First-principles data

1. monoclinic Cd9Al2Zn13O24 (Cm), near configuration: HSE06 hybrid DFT (remark: doubtful: it includes the strain energy of another functional's geometry) pair interaction energy (negative = attractive) 0.749 eV